Computed values

formula, space group, system, theory, remark, result
gaseous Ge(OMe)4, -, name: tetramethoxygermane, r2SCAN-D4//ωB97X-D3(BJ), not checked against measurements, vertical IP 9.31 eV; adiabatic ionization energy 9.14 eV; EA_ad 0.22 eV; VDE of the anion 1.95 eV
"freestanding Hf₀.₅Zr₀.₅O₂ membrane with (110) faces and 8 cation layers, derived from the monoclinic P21/c polymorph", -, "hafnium planes alternating with zirconium planes, each surface having 2 oxygen atom(s) per 38 Å² cell replaced with 2 fluorine atoms apiece", r2SCAN+rVV10, not checked against measurements, average Bader charge per cation in cation layer 7 from the higher-E_vac surface 2.69 e; average Bader charge per cation in cation layer 8 from the higher-E_vac surface 2.69 e
otherwise hydrogen-terminated Ge(110) surface, -, "band of the rock of SiH3 bonded to Si (2 modes per cell) at the reacting site after the step Si2H6(g) → Si2H5* + H* (at two bonded surface atoms (bare Ge and bare Ge)), computational cell 1.4 nm² in area", rev-vdW-DF2, the product may have lower forms, mean harmonic wavenumber weighted by IR intensity 474 cm-1
bare Si(100) in the p(2×2) buckled-dimer reconstruction, -, "Si atom (in C3H9Si; bonded to 3 C, and to Si of the surface) of the adsorbed product of the step SiMe3(NMe2) → SiMe3* + NMe2*, 0.85 nm⁻² coverage", r2SCAN+rVV10, the product may have lower forms, "min. Si-C bond distance 1.87 angstrom; longest Si-C bond distance 1.88 angstrom; silicon–silicon bond length to the surface 2.36 angstrom; height along the surface normal, measured from the adsorbate-free slab's topmost heavy atom 1.9 angstrom"
MgO, Fm-3m, interstitial Ni, HSE06, -, distance between Ni and its nearest neighbor O in the +3 charge state 1.78 angstrom; distance between Ni and its nearest neighbor O in the +2 charge state 1.76 angstrom; distance between Ni and its nearest neighbor O in the +1 charge state 1.79 angstrom; distance between Ni and its nearest neighbor O in the 0 charge state 1.80 angstrom
"TiO₂ (anatase, 8 f.u.) with 4 of the Ti sites occupied by In and 2 of the O sites vacant", -, "minimum-energy configuration among those examined, at zero applied stress", LDA, the same calculation in r2SCAN+rVV10 missed its lab check; the rutile cell is probably only metastable; the anatase cell is partly reconstructed; these methods wrongly put other TiO2 phases below rutile, total energy referenced to the rutile polymorph -261.6 meV per formula unit
a-InGaZnO₄ obtained at a quenching rate of 3 K ps⁻¹, -, "Ga atom (bonded to 4 O; 2.43 Å from the defect) at interstitial H (charge -1; as a hydroxyl; nearest metals Ga at 2.4 Å, In at 2.5 Å, Zn at 2.6 Å, In at 2.6 Å and Ga at 3.5 Å)", r2SCAN, "not checked against measurements; a learned potential made the glass; metals trap two of the electrons, and in HSE06 such forms are almost never as stable as charge +1; includes a lasting rearrangement of the glass; without the cell's charged background, about 0.2 eV higher per unit of positive charge; with the core hole its sign may differ", initial-state Ga 1s core-level shift (CLS) from the mean Ga binding energy in the defect-free film 0.58 eV; initial-state Ga 1s core-level shift (CLS) from the same atom's binding energy in the pristine structure 0.58 eV
amorphous In-Ga-Zn oxide (In:Ga:Zn = 1:4:1), -, "In atom (neighbours O at 2.09, 2.14, 2.15, 2.17, 2.21 and 2.27 Å; nearest metal Ga at 3.00 Å; 5.32 Å from the defect) at an O vacancy holding one H (charge 0; as H on metal; the missing O was bonded to 2 Ga and 1 Zn; nearest metals Ga at 1.8 Å, Ga at 2.0 Å, Zn at 2.1 Å, Ga at 2.9 Å and Ga at 3.6 Å)", LAK on r2SCAN geometries, not checked against measurements; a learned potential made the glass; it may ionize in a larger cell; the isotropic part lacks core polarization; this form is never the stable one in HSE06, isotropic hyperfine interaction with the indium-115 nucleus 116 MHz; smallest-magnitude principal value of the ¹¹⁵In hyperfine tensor 114 MHz; second-strongest principal hyperfine coupling to the indium-115 nucleus 115 MHz; ¹¹⁵In hyperfine coupling tensor principal component (largest in magnitude) 120 MHz
the reactant complex of the gas-phase reaction Si(OCH3)3(CH2CH2CH3) + Si(O)(OSiH3)2 → Si(OCH3)(OSiH3)2(OSi(OCH3)2(CH2CH2CH3)), -, "singlet; second reactant: a molecular model of a silanone, which is an Si=O; surface modeled: silica", PBE0-D3(BJ)//ωB97X-D3(BJ), not checked against measurements, enthalpy at 298 K with respect to the infinitely separated reactants -142.4 kJ/mol
alpha-aluminum oxide, #167, "Ga atom occupying an Al lattice site (Ga_Al), charge -1, spin 1/2, about C3 symmetry, nucleus: Al with 6 O at 1.85 to 1.99 Å, 3.37 Å from the atom with the most spin, mean of 3 alike", HSE06, this charge is never the stable one; the isotropic part lacks core polarization, smallest-magnitude principal value of the ²⁷Al hyperfine tensor 5.20 MHz; ²⁷Al principal hyperfine constant A_ii (middle in magnitude) 5.71 MHz; aluminum-27 A-tensor principal value with the largest magnitude 7.08 MHz
clean W(110), -, "reaction MoCl5 → MoCl4* + Cl* at a full inhibitor layer of diethyl sulfide (bound by Et2S → C2H5S* + C2H5*; 2.7 per nm²), 1.48 nm² supercell, gas pressure 10 Pa", transition-state theory on optB88-vdW//r2SCAN+rVV10, "not checked against measurements; from a constrained structure, not a true saddle; the inhibitors move aside, over an unknown barrier; the product can fall back, so it assumes a further step that takes 1 s; with estimated vibrations", "log10 of net reaction events per site per second at 250 °C, disregarding competing reactions -7.8; log10 of net reaction events per site per second at 400 °C, disregarding competing reactions -5.9; log10 of net reaction events per site per second at 550 °C, disregarding competing reactions -4.6"
bare Ru(0001), -, "tricarbonyl(1,3-cyclohexadiene)ruthenium adsorbed, 1.01 nm² cell", rev-vdW-DF2//r2SCAN+rVV10, this method missed its lab check on desorption, "adsorption energy for molecular (undissociated) adsorption, negative if favorable -3.58 eV"
amorphous Al2O3 on amorphous InGa3Zn2O8, -, Zn atom (bonded to 4 O at 1.92 to 2.06 Å; 1.7 Å into the amorphous InGa3Zn2O8 from the interface) in a stack, PBEsol ΔSCF on HSE06 geometries, atoms' shifts narrowly missed their lab check; one small model of the interface, "zinc 2p binding energy minus its average over the interior of the amorphous InGa₃Zn₂O₈ layer -0.14 eV; Zn 2p XPS shift (initial-state part, referenced to the average peak position inside the amorphous InGa₃Zn₂O₈ film) -0.07 eV; screening contribution to the Zn 2p binding energy shift relative to the average in the amorphous InGa₃Zn₂O₈ interior -0.07 eV"
the gas-phase reaction P(OMe)3 → PH(OMe)2 + HCHO, -, -, transition-state theory on ωB97M(2)//PBE0-D3(BJ), not checked against measurements, lg(k∞/s⁻¹) at T = 200 °C -18.0; lg(k∞/s⁻¹) at T = 300 °C -12.6; lg(k∞/s⁻¹) at T = 400 °C -8.8
reaction Ir(EtCp)(CO)2* + O* → Ir(EtCp)(CO)* + CO2* on Ir(111), -, -, r2SCAN+rVV10//rev-vdW-DF2, this method puts whole depositions too far uphill, "reaction energy E_rxn, non-interacting separate adsorbates 0.35 eV"
β-silicon nitride, -, "O–H defect pair (Oᵢ–Hᵢ), charge +1, C1 symmetry, local vibrational mode: the 2nd highest of 2, a bend or wag of H across its bond to O", HSE06 at r2SCAN's lattice, -, harmonic wavenumber 1373 cm-1
anatase titania, #141, "Cu atom occupying a Ti lattice site (Cu_Ti), charge 0, spin 3/2, about C2v symmetry, nucleus: Ti with 6 O at 1.81 to 2.10 Å, 3.15 Å from the atom with the most spin, mean of 2 alike", DD-PBE0 on HSE06 geometries, "hardly checked against measurements for such a metal; a lower, rearranged state exists", isotropic hyperfine parameter a for ⁴⁷Ti 1.40 MHz; dipolar hyperfine constant T for ⁴⁷Ti (A∥ = a_iso + 2T) -0.14 MHz
C2/m CuAl(010)/C2/m CuAl(010) interface containing 7.4 × 10¹⁴ Cl atoms/cm², -, "lower layer first, close-packed rows parallel", PBEsol, the same calculation in r2SCAN missed its lab check; an idealized interface; the parted faces rebuild; a small or negative work is unsure; a lower structure may exist, work of separation at the weakest cut 0.13 J/m²
clean Mo(110), -, "ordered monolayer of the phosphonic acid C12H24F3O3P (R-PO(OH)2 → RPO3H* + ½ H2, R = 12,12,12-trifluorododecyl)", BEEF-vdW on rev-vdW-DF2 geometries, this kind of calculation missed its lab check, "energetically most favorable coverage on a per-molecule basis (out of 3.58, 4.09 and 4.77) 3.58 molecules/nm²"
fragmentation of a free Sc(NH₂) molecule into Sc⁺ + NH₂⁻ by inelastic electron scattering, -, -, CCSD(T)//ωB97X-D3(BJ), not checked against measurements; spin-contaminated, thermodynamic threshold (T = 0 K) 9.63 eV
monoclinic (P21/c) Hf0.5Zr0.5O2 with Y on 6.25% of the cation sites and compensating vacancies on 1.56% of the O sites, -, "clamped to the polar phase's (001) plane at +1% biaxial strain, in its own lowest orientation, one quasi-random Hf15Zr15Y2O63 cell", PBEsol, not checked against measurements, "one third of the trace of the static dielectric tensor at fixed strain 19.6; clamped static out-of-plane κ for the long axis along the film normal and the 2-fold axis in the film plane 16.6; mean optical dielectric constant 5.05; minimum principal static dielectric constant (clamped, constant strain) 16.4; intermediate principal low-frequency dielectric constant at constant strain, ionic plus electronic 21.0; maximum principal value of the clamped static dielectric tensor (constant strain) 21.5"
the reaction CHCHCCH* → CHCHCC* + H* on Cu(111), -, -, rev-vdW-DF2, this method missed its lab check, E_a from the adsorbed reactant 1.34 eV
AlMe2(OiPr) adsorbed on bare Ta(110), -, "coverage 0.81 per nm², reacted: split into AlC5H12O (on Ta) and H (on Ta), 1 C-H bond opened", r2SCAN+rVV10, "this method missed its lab check; counts from the monomer, though the vapour can be largely dimers; other products may be lower", "reaction energy for chemisorption from the gas, with reaction at the surface (negative = exothermic) -4.61 eV"
the reaction Al(C2H5)3* → Al(C2H5)2* + C2H5* on Al/Ni-terminated NiAl(110) precovered with 6.4 Cl per nm², -, 0.94 nm² cell, r2SCAN+rVV10//rev-vdW-DF2, "the same calculation in rev-vdW-DF2 missed its lab check on clean surfaces' barriers; the layer rearranges into a higher form than its reference, and a lower one may exist; it may split as it lands; the search may have missed a lower arrangement of the layer", E_a from the adsorbed reactant 0.05 eV
substitutional Sn on Si sites at the Σ11 (113)[1-10] STGB in fluorite CoSi₂, -, segregant areal density 1.07 nm^-2, PBEsol, not checked against measurements, energy of segregation from the same kind of site in bulk CoSi₂ to the most stable site (negative if bound) -0.88 eV
gas-phase elimination of an atomic fluorine anion from VOF⁻ to leave VO, -, -, ωB97M-V//ωB97X-D3(BJ), not checked against measurements, reaction energy for dissociation at 0 K 3.96 eV
the aqueous cleavage of the Si-O bond of Si(OH)2-O in the ring Si(OH)2O(Si(OH)2O)3 (a cluster model of SiO2) by water (helped by H3PO4), -, "3 further explicit waters, etchant at 1 mol/L, associative path", LC-ωPBE-D3(BJ)/SMD//B3LYP-D4, this method missed its lab check, "ΔG of the reactant complex vs. separated reactants (25 °C) -18.4 kJ/mol; ΔG‡(TS1) vs. separated reactants (Si–O formation, 25 °C) 56.2 kJ/mol; free energy ΔG of the reaction intermediate referenced to infinitely separated reactants (adduct, 25 °C) 23.1 kJ/mol; Gibbs free energy of TS2 (Si–O bond cleavage with 3 H transfers) relative to the separated reactants at 25 °C 56.0 kJ/mol; free energy of the product complex with respect to the isolated reactants at 25 °C 20.4 kJ/mol"
gas-phase reaction Mn(MeCp)(CO)3 + HF → MnF(CO)3 + MeCpH, -, -, CCSD(T)//PBE0-D3(BJ), not checked against measurements; a large T1 diagnostic, ΔrH(298 K) 213.9 kJ/mol
the gas-phase dissociative ionization e⁻ + GeH2Ph → GeH2 + Ph⁺ + 2 e⁻, -, -, r2SCAN-D4//ωB97X-D3(BJ), not checked against measurements, thermodynamic threshold (T = 0 K) 10.91 eV
"amorphous Si₃₆N₂₂C₂₈H₅₄ (SiCN:H, [H] = 39 at.%)", -, "reaction Si-CH3 + HF → Si-F + CH4 of one molecule with one Si-CH3 bond, one bond chosen as representative, 1.86 Å long, coordination 3 N + 1 C at the attacked Si and 3 H + 1 Si at the leaving C, angles to the bond at that C 109°, 112°, 113°", r2SCAN+rVV10, "barely checked against measurements; the glass is a bond-switching model; probably about 0.2 eV too low, to judge by coupled cluster on molecules", reaction barrier measured from the free molecule and the empty glass 1.33 eV; ΔE‡ relative to the molecule's lowest minimum beside the bond 1.85 eV
polar orthorhombic (space group No. 29) HfO₂ co-substituted with La (3.12% of cation sites) and Gd (3.12% of cation sites) plus compensating O-site vacancies (1.56% of O sites), -, "fully relaxed, one Hf₃₀LaGdO₆₃ special quasirandom structure (SQS), single-domain, x_1 along the long axis and x_3 along P, with P referenced to fluorite", r2SCAN+rVV10, not checked against measurements, "d33 piezoelectric coefficient -2.6 pm/V; d31 piezoelectric coefficient -2.0 pm/V; d32 piezoelectric coefficient -2.6 pm/V; d15 piezoelectric coefficient -2.4 pm/V; d24 piezoelectric coefficient 6.3 pm/V; effective thin-film piezoelectric constant d33,f, clamped in plane, along c -4.06 pm/V"
t-phase (P42/nmc) Hf₀.₅Zr₀.₅O₂ with Mo dopants on 12.5% and compensating vacancies on 6.25% of the cation sublattice, -, "zero stress, one Zr₁₄Hf₁₂Mo₄O₆₄ special quasirandom structure (SQS)", r2SCAN+rVV10, "this method missed its lab check; the tetragonal cell is distorted, and is tetragonal only on average", energy relative to the polar o-phase (Pca2_1) -27.8 meV per formula unit